Simulation summary

- niobium carbide in Fm-3m, H bound to the C vacancy: PBEsol on rescaled r2SCAN geometries (remark: not checked against measurements) log10 of the vacancies per host atom needed to trap half of the H (100 °C) -30.9, log10 of the vacancies per host atom needed to trap half of the H (400 °C) -17.1, log10 of the vacancies per host atom needed to trap half of the H (800 °C) -10.8
- zirconium in P63/mmc, H bound to a monovacancy: r2SCAN+rVV10 on rescaled r2SCAN geometries (remark: not checked against measurements) log10 of the vacancies per host atom needed to trap half of the H (100 °C) -4.5, log10 of the vacancies per host atom needed to trap half of the H (400 °C) -2.6, log10 of the vacancies per host atom needed to trap half of the H (800 °C) -1.8
- Ti2CN in I41/amd, H bound to the N vacancy: PBEsol on rescaled r2SCAN geometries (remark: not checked against measurements) log10 of the vacancies per host atom needed to trap half of the H (100 °C) -30.4, log10 of the vacancies per host atom needed to trap half of the H (400 °C) -16.9, log10 of the vacancies per host atom needed to trap half of the H (800 °C) -10.7
- iridium monosilicide in Pnma, H bound to the Ir vacancy: PBEsol on rescaled r2SCAN geometries (remark: not checked against measurements) log10 of the vacancies per host atom needed to trap half of the H (100 °C) -6.8, log10 of the vacancies per host atom needed to trap half of the H (400 °C) -3.7, log10 of the vacancies per host atom needed to trap half of the H (800 °C) -2.2
- aluminum in Fm-3m, H bound to a monovacancy: RPBE on rescaled r2SCAN geometries (remark: not checked against measurements) log10 of the vacancies per host atom needed to trap half of the H (100 °C) -6.1, log10 of the vacancies per host atom needed to trap half of the H (400 °C) -3.6, log10 of the vacancies per host atom needed to trap half of the H (800 °C) -2.4
- Nb in Im-3m, H trapped at a vacancy: r2SCAN+rVV10 on rescaled r2SCAN geometries (remark: not checked against measurements) log10 of the vacancies per host atom needed to trap half of the H (100 °C) -5.8, log10 of the vacancies per host atom needed to trap half of the H (400 °C) -3.4, log10 of the vacancies per host atom needed to trap half of the H (800 °C) -2.4
- RhSi in Pnma, H trapped at a vacancy of Si: r2SCAN meta-GGA (remark: not checked against measurements) log10 of the vacancies per host atom needed to trap half of the H (100 °C) -15.8, log10 of the vacancies per host atom needed to trap half of the H (400 °C) -8.8, log10 of the vacancies per host atom needed to trap half of the H (800 °C) -5.5
- rhenium in P63/mmc, H bound to a monovacancy: r2SCAN meta-GGA (remark: not checked against measurements) log10 of the vacancies per host atom needed to trap half of the H (100 °C) -5.4, log10 of the vacancies per host atom needed to trap half of the H (400 °C) -3.0, log10 of the vacancies per host atom needed to trap half of the H (800 °C) -1.9